gaseous Al(CH3CH(CH3)O)(SiHClCH3)(CH3) by ωB97X-D3(BJ) → dipole moment 2.11 D
P substituting for Si at the coincidence interface of Pnma NiSi(010) with two sheets of graphene, one solute atom per 1.13 nm², matched at 4:21 surface cells, rotated by 12.6°, graphene strained by 2.4% and 1% by rev-vdW-DF2 (remark: not checked against measurements; an idealized interface, with no sites tried inside the graphene) → segregation energy from a substitutional site in bulk NiSi (negative if bound) (most stable site) -0.65 eV
amorphous In-Zn oxide (In:Zn = 1:5), O atom (bonded to 1 In and 3 Zn; 2.88 Å from the defect) at interstitial H (charge -1; as a hydroxyl; nearest metals Zn at 2.3 Å, Zn at 2.5 Å, Zn at 2.5 Å, Zn at 2.5 Å and In at 2.8 Å) by HSE06 on r2SCAN geometries (remark: such values missed their lab check; a learned potential made the glass; it may ionize in a larger cell; metals trap two of the electrons, and in HSE06 such forms are almost never as stable as charge +1; includes a lasting rearrangement of the glass; the sign means little, as η is near 1) → quadrupole coupling C_Q of ¹⁷O 2.44 MHz
the aqueous oxidation of the Si-H bond of Si(OH)3-H by H2O2 with F⁻, 3 further explicit waters, etchant at 1 mol/L, its parts already together, multistep oxidation by ωB97M-V/SMD//B3LYP-D4 (remark: this method missed its lab check; probably too high, as this functional overestimates saddles with a long O-O bond) → Gibbs energy barrier at 25 °C (largest rise from the reactants or any minimum reached first) 103.1 kJ/mol, log10 of the Eyring rate per bond in s⁻¹ (25 °C, 1 mol/L of preassociated etchant) -5.3
aqueous scission of the Si-Si bond in Si(OH)2-Si by water, assisted by NH3, on the edge of a 10-atom silicon cage terminated with H, a cluster model of Si (100), 3 further explicit waters, etchant at 1 mol/L, associative path by LC-ωPBE-D3(BJ)/SMD//B3LYP-D4 (remark: this method missed its lab check) → Gibbs energy of the product complex relative to the separated reactants (25 °C) -61.5 kJ/mol
Al8SbAs7 (F-43m), fluorine substitutional on arsenic, an ordered alloy, on the 24g site with 4 Al neighbours at a mean 2.47 Å, in the growth that favours it most, with chemical potentials relative to the elements of -5.17 eV for F and -1.25 eV for As by r2SCAN with HSE06 band edges (remark: not checked against measurements) → formation energy with Fermi level at valence band top (charge +2) 1.12 eV, formation energy with Fermi level at valence band top (charge +1) 1.92 eV, formation energy with Fermi level at valence band top (charge 0) 2.35 eV, formation energy with Fermi level at valence band top (charge -1) 4.26 eV, formation energy with Fermi level at valence band top (charge -2) 6.04 eV, formation energy with Fermi level in mid gap 2.35 eV
non-polar orthorhombic (Pbcn) HfO2 with Al on 3.12% of the cation sites and V on 3.12% of the cation sites, stress-free, one quasi-random Hf30AlVO64 cell by r2SCAN (remark: not checked against measurements) → shortest edge of the pseudocubic cell 4.879 Å, middle edge of the pseudocubic cell 5.187 Å, longest edge of the pseudocubic cell 5.713 Å
SiO2 glass of ordinary density modelled by the bond-switching method, one Xe atom by r2SCAN+rVV10 (remark: not checked against measurements; the glass is a bond-switching model) → barrier to permeation (highest point of the easiest path through the glass, relative to the free gas, median over 5 cells) 2.48 eV, barrier to permeation with zero-point energy (highest point of the easiest path through the glass, relative to the free gas, median over 5 cells) 2.49 eV, barrier to diffusion (highest point of the easiest path through the glass, relative to the lowest site, median over 5 cells) 2.65 eV, barrier to diffusion with zero-point energy (highest point of the easiest path through the glass, relative to the lowest site, median over 5 cells) 2.67 eV
amorphous phase of In-Ga-Zn-O with 2:1:2 cation stoichiometry, Zn atom (with a share of the trapped electrons; neighbours O at 1.91, 2.03, 2.18 and 2.34 Å; nearest metal Zn at 2.44 Å; 2.59 Å from the defect) at interstitial H (charge -1; as a hydroxyl; nearest metals Zn at 2.6 Å, In at 2.6 Å, In at 2.9 Å, In at 2.9 Å and In at 3.0 Å) by r2SCAN (remark: such values missed their lab check; a learned potential made the glass; it may ionize in a larger cell; metals trap two of the electrons, and in HSE06 such forms are almost never as stable as charge +1; the sign means little, as η is near 1) → quadrupole coupling C_Q of ⁶⁷Zn 21.1 MHz, field-gradient asymmetry η 0.87
β-Si3N4(0001) with surface densities of 6.0 nm⁻² for NH2 and 6.0 nm⁻² for NH, band of the twist of NH2 bonded to two Si (mixed with the Mo-N stretch of N bonded to Mo and Si; one mode per cell) at the reacting site before the step N-MoF5* + N2H4 → N-MoF4(NHNH2)* + HF (earlier: MoF6 binds at N-H and loses F as HF; one surface proton had also moved), 1.5 nm² cell by rev-vdW-DF2 (remark: not checked against measurements) → infrared intensity (per cell, field normal to the surface) 11 km/mol
the reaction C2H4* → 2 CH2* on Al/Cu-terminated η2-CuAl(001) (axes b < c < a) by harmonic transition-state theory on optB88-vdW//rev-vdW-DF2 (remark: the same calculation in rev-vdW-DF2 missed its lab check on barriers; a much lower path may exist) → log10 of the forward rate constant in s⁻¹ (200 °C) -11.8, log10 of the forward rate constant in s⁻¹ (300 °C) -7.4, log10 of the forward rate constant in s⁻¹ (400 °C) -4.3, log10 of the backward rate constant in s⁻¹ (300 °C, per site at unit coverages) -6.0, log10 of the reaction probability per collision from the gas (300 °C) -11.6
interstitial H in a non-crystalline In-Sn-Zn mixed oxide (In:Sn:Zn = 3:1:2 by moles of metal), mean over 4 sites with 1 In + 1 Sn + 1 Zn around the hydroxyl's O, Fermi level at the conduction band minimum, against ½H2 by HSE06 (remark: a learned potential made the glass; not checked against measurements) → formation energy (charge +1) -1.07 eV
tetragonal (P4mm) BaTiO3(001) sandwiched between short-circuited Pt(001) electrodes, 17 cation planes thick, ending in BaO, fcc Pt strained to fit the film, abrupt single-domain model, with Sr in place of all the outermost cations at its top interface, at the bottom electrode by PBEsol with a finer k-mesh on r2SCAN+rVV10 geometries (remark: the same calculation in r2SCAN+rVV10 missed its lab check; includes any change in the interface's bonding) → change in the electron barrier on polarization switching (pointing away from the electrode minus toward it) -0.46 eV
the reaction Mo((CH3)3CN)2(N(CH3)2)2(g) + 2 SiH3N(CH3)2(g) → MoSi2(s) + 2 CH3C(CH2)CH3(g) + 2 CH3NCH2(g) + 4 HCN(g) + 9 H2(g) by ωB97M-V with measured sublimation enthalpies and rev-vdW-DF2's formation energy of the solid (remark: this method missed its lab check) → reaction enthalpy at 298 K 6.91 eV
zinc-blende ZnSe (F-43m), Ag on Zn's site, net spin 1 μB at charge 0 and 0 μB at charge -1 by HISS (remark: such values missed their lab check) → emission width at 0 K (electron capture at charge 0) 0.16 eV, emission width at 0 K (hole capture at charge -1) 0.13 eV
the transition state of the gas-phase ligand exchange Ni(CH2CHCH2)Cp + SiH2I2 → NiCpI + SiH2ICH2CHCH2, triplet path by ωB97X-D3(BJ) → Ni-C distance (breaking bond) 2.05 Å, Ni-C Mayer bond order (breaking bond) 0.88, Si-I distance (breaking bond) 2.47 Å, Si-I Mayer bond order (breaking bond) 0.96, Ni-I distance (forming bond) 2.71 Å, Ni-I Mayer bond order (forming bond) 0.44
ferroelectric o-phase (Pca21) ZrO2 (001) layer between two grounded Ag (111) contacts, 8 cation planes thick, fcc Ag strained to fit the film, abrupt single-domain model, polarization counted from cubic fluorite by LDA on r2SCAN+rVV10 geometries (remark: not checked against measurements; the electrode is strained by up to 5.3%) → out-of-plane electric field in the film (negative if it opposes the polarization) -0.4 MV/cm
4H-SiC, carbon vacancy adjacent to a scandium substitutional on silicon, 4H polytype, charge +1, on the C site with 4 Si at 1.88 to 1.90 Å and the Si site with 4 C at 1.88 to 1.89 Å, atom: Si with 3 C at 1.83 to 1.86 Å, 2.0 Å from the defect by r2SCAN ΔSCF (remark: such values missed their lab check; the frozen core may make Si's shifts 10 to 20% too large) → core-level Si 2p binding-energy shift (relative to the same site in the perfect crystal) 0.53 eV, core-level Si 2p binding-energy shift (relative to the mean over Si's sites in the perfect crystal) 0.51 eV, initial-state part of the Si 2p shift (relative to the same site in the perfect crystal) 0.99 eV, final-state (screening) part of the Si 2p shift (relative to the same site in the perfect crystal) -0.46 eV
Al(N(CH3)2)3 adsorbed on Al/Sc-terminated Al3Sc(111) precovered with 6.9 Cl per nm², 2.03 nm² cell by optB88-vdW//rev-vdW-DF2 (remark: the same calculation in rev-vdW-DF2 missed its lab check on clean surfaces; the layer rearranges into a higher form than its reference, and a lower one may exist) → adsorption energy (negative if bound) -1.36 eV, change in adsorption energy from the clean surface (positive if weaker) 0.78 eV
amorphous In-Ga-Zn oxide (In:Ga:Zn = 3:2:1), O atom (neighbours Ga at 1.82 Å (which has 4 O), In at 2.13 Å (6 O), In at 2.19 Å (6 O); 3.36 Å from the defect) at an O vacancy (charge +2; the missing O was bonded to 1 In and 2 Ga; nearest metals In at 2.3 Å, Ga at 2.3 Å, Ga at 2.4 Å, In at 2.9 Å and In at 3.4 Å), 1 eV broadening, energy scale calibrated to ZnO's measured peak by r2SCAN with half a core hole (remark: such values missed their lab check; a learned potential made the glass; includes a lasting rearrangement of the glass) → peak energy of the O K-edge absorption (5th of 5 peaks) 544.0 eV
CuAu-I ordered InGaAs2 (P-4m2), iridium substitutional on gallium, In and Ga in alternate (001) planes (the real alloy is mostly random), charge +2, atom: Ga with 4 As at 2.46 to 2.56 Å, 4.2 Å from the defect by r2SCAN ΔSCF (remark: such values missed their lab check, which had only other elements; one k-point can split like atoms by about 0.3 eV) → core-level Ga 2p binding-energy shift (relative to the perfect crystal) 0.30 eV, initial-state part of the Ga 2p shift (relative to the perfect crystal) 0.37 eV, final-state (screening) part of the Ga 2p shift (relative to the perfect crystal) -0.07 eV
bare tungsten (110) substrate, band of the C-O stretch of O bonded to C and W (mixed with the antisymmetric deformation of CH3 bonded to C; the higher in wavenumber of 2 such; one mode per cell) at the reacting site after the step Ru(dmbd)(CO)3 → Ru(dmbd)(CO)2* + CO* (dmbd = 2,3-dimethylbutadiene), 1.1 nm² cell by rev-vdW-DF2 (remark: the product may have lower forms) → mean length of the stretching bonds 1.259 Å
pristine GaAs (110) facet, C atom (bonded to O and 2 C, and to As of the surface) of intact adsorbed hexafluoroacetylacetone (enol), coverage 0.74 per nm² by r2SCAN ΔSCF on r2SCAN+rVV10 geometries (remark: not checked against measurements) → core-level C 1s binding-energy shift (relative to C bonded to O and 2 C in gaseous Hhfac, 1.31, 1.36 and 1.52 Å from its heavy neighbours) -2.76 eV, initial-state part of the C 1s shift (relative to C bonded to O and 2 C in gaseous Hhfac, 1.31, 1.36 and 1.52 Å from its heavy neighbours) -0.48 eV, final-state (screening) part of the C 1s shift (relative to C bonded to O and 2 C in gaseous Hhfac, 1.31, 1.36 and 1.52 Å from its heavy neighbours) -2.28 eV
bare CoSi2(111), ending in a Si-Co-Si trilayer, ordered monolayer of the amine C4H11N (R-NH2 → RNH2*, R = butyl), 5.47 molecules per nm², 2 per cell by rev-vdW-DF2 (remark: this kind of calculation missed its lab check; such changes were mostly too negative; not every molecule is bonded to the surface) → change in work function on coating -2.73 eV
bare monoclinic WO3(001), etch step Br2(g) → Br (on 1 O) + Br (on 1 W) (Br2 breaking its Br-Br bond), 1.08 nm² cell by HSE06-D3(BJ)//r2SCAN+rVV10 (remark: not checked against measurements) → activation barrier (from the adsorbed state) 1.98 eV, transition-state energy (relative to the separated reactants) 1.37 eV, reverse barrier 0.39 eV, overall barrier (largest rise from any state to a later one) 1.98 eV
gas-phase abstraction Ni(EtCp)2 + F → Ni(cyclo[C(CHCH3)CHCHCHCH])(EtCp) + HF by ωB97M-V//ωB97X-D3(BJ) (remark: this method missed its lab check on activation energies) → activation enthalpy at 298 K (from separated reactants, doublet path) -159.6 kJ/mol
HfO2 (Pca2_1), tantalum substitutional on hafnium adjacent to a silicon substitutional on hafnium, charge -2, spin 1/2, about C1 symmetry, nucleus: Ta with 7 O at 1.99 to 2.34 Å, part of the defect and with the most spin by r2SCAN on HSE06 geometries (remark: the electron may be partly the host's own) → net spin on the atom (in its Voronoi cell) 0.690 electrons
amorphous ternary oxide containing gallium and zinc in a mole ratio of 1 to 2, 48 Zn atoms, defect-free, quenched sample 4 by r2SCAN (remark: such values missed their lab check; a learned potential made the glass) → mean size of the quadrupole coupling C_Q of ⁶⁷Zn (over all) 25.9 MHz, mean size of the quadrupole coupling C_Q of ⁶⁷Zn (over the 4 bonded to 3 O) 51.3 MHz, mean size of the quadrupole coupling C_Q of ⁶⁷Zn (over the 36 bonded to 4 O) 23.9 MHz, mean size of the quadrupole coupling C_Q of ⁶⁷Zn (over the 8 bonded to 5 O) 21.9 MHz
Ru(0001), with a full layer of H in fcc hollows, N atom (in C8H23N2Si; bonded to H, 2 C and Si) of reacted SiH2(NEt2)2 (turned into C8H23N2Si (with H from the slab, on Ru)), coverage 0.63 per nm² by r2SCAN+rVV10 (remark: other products may be lower) → bond length N-H 1.03 Å, bond length N-C 1.50 Å, bond length N-Si 1.96 Å, height above the adsorbate-free surface's top heavy atom 3.2 Å
single Y atom adsorbed on clean TiN(100) by rev-vdW-DF2 (remark: the same calculation in r2SCAN+rVV10 missed its lab check on metal adatoms; the program warned about an electronic state) → adsorption energy from the free atom (negative if bound) -2.925 eV
transition state of the gas-phase protolysis Pt(MeCp)(CH3)3 + CH3C(O)OH → Pt(CH3C(O)O)(CH3)3 + MeCpH, singlet path; MeCpH: 1-methylcyclopentadiene by ωB97X-D3(BJ) → H-C distance (forming bond) 1.41 Å, H-C Mayer bond order (forming bond) 0.48
Nb_4 on single-layer WS2, lowest form found, unreacted with the surface by rev-vdW-DF2 (remark: the same calculation in r2SCAN+rVV10 missed its lab check; the intact adatom is only metastable) → binding energy per atom against isolated adatoms (positive if bound) 2.27 eV, energy to detach one atom as an isolated adatom 3.01 eV